BiGeO5Sb in Cm
functional: GGA-PBEsol
static relative permittivity: 36